BaMgO₂ [P3₁21] by r2SCAN+rVV10 => formation energy from the elements -2.9 eV per atom
barium tetragermanate [C2] by r²SCAN => formation energy from the elements -2.1 eV per atom
YNi6Ge6 [P6/mmm] by r²SCAN => formation energy from the elements -0.3 eV per atom
Mg₂HgSe₃ [Cc] by r2SCAN+rVV10 => formation energy from the elements -1.0 eV per atom
tetragonal perovskite TiSnO3 [P4mm] by r2SCAN+U => formation energy from the elements -2.5 eV per atom
MgZnTe₂ [I-42d] by r²SCAN => formation energy from the elements -0.8 eV per atom
Ca₄Y₂InO₄ [I4/mmm] by r²SCAN => formation energy from the elements -2.4 eV per atom
CaMg₃O₄ [P6₃/mmc] by r²SCAN => formation energy from the elements -2.9 eV per atom
CrNb₁₀VAsTe₁₅ [Pm] by r²SCAN => formation energy from the elements -0.5 eV per atom
CdPtO₃ [R-3] by HSE => formation energy from the elements -0.7 eV per atom
CsNbBAsO₆ [Pna2₁] by r²SCAN => formation energy from the elements -2.4 eV per atom
Nb₄In₂C₃ [P-3m1] by r2SCAN+rVV10 => formation energy from the elements -0.6 eV per atom
K4Zn2OS3 [Cm] by r²SCAN => formation energy from the elements -1.3 eV per atom
CsBaRu₂Ir₂As₄ [P-4m2] by r²SCAN => formation energy from the elements -0.7 eV per atom
Y₆Hf₅N₉ [R-3m] by r²SCAN => formation energy from the elements -1.8 eV per atom
Rb₂LaPd₅As₂ [I4/mmm] by r²SCAN => formation energy from the elements -0.5 eV per atom
TlCdClF₂ [P4mm] by r2SCAN+rVV10 => formation energy from the elements -1.9 eV per atom
Y3RhSb3 [P3m1] by r²SCAN => formation energy from the elements -1.2 eV per atom
Zr7WB16 [R-3m] by r²SCAN => formation energy from the elements -1.0 eV per atom
Rb2Y2S3 [R-3m] by rev-vdW-DF2 => formation energy from the elements -1.7 eV per atom
orthorhombic germanium monosulfide [Pnma] by rev-vdW-DF2 => formation energy from the elements -0.3 eV per atom [experimental value: formation enthalpy -69 kJ/mol (298 K)]
aluminium sulfide [R-3c] by r²SCAN => formation energy from the elements -1.2 eV per atom [experimental value: Al2S3 (P61): formation enthalpy -172.9 kcal/mol (298 K, combustion microbomb calorimetry)]
Tl₂Ti₂O₅ [C2/m] by r2SCAN+U+rVV10 => formation energy from the elements -2.4 eV per atom
BiRuO₃(SeO₄) [P-3] by r2SCAN+rVV10 => formation energy from the elements -1.0 eV per atom
CsNi₂SiAsO₇ [R-3] by r2SCAN+U+rVV10 => formation energy from the elements -1.8 eV per atom
PtTlSb [F-43m] by r2SCAN+rVV10 => formation energy from the elements -0.2 eV per atom
Ag₁₆Hg₇RhSi₈O₃₂ [Cmm2] by r²SCAN => formation energy from the elements -1.2 eV per atom
diaspore (aluminium oxyhydroxide) [Pnma] by r²SCAN => formation energy from the elements -2.5 eV per atom [experimental value: formation enthalpy -999.4 kJ/mol (diaspore, 298.15 K)]
Ca₂TaO₄ [Pbca] by r²SCAN => formation energy from the elements -3.1 eV per atom
ZnFe₂(AsO₄)₂(OH)₂ [P2₁/c] by r2SCAN+U => formation energy from the elements -1.5 eV per atom
Zr₄W₅Mo₃ [R-3m] by r²SCAN => formation energy from the elements -0.1 eV per atom
ZrAu [P4/nmm] by r²SCAN => formation energy from the elements -0.6 eV per atom